TiNbPd₄Al₂ (space group P3̄m1), 2 + 2 superlattice; DFT (PBEsol); volume: 15.7 Å³/atom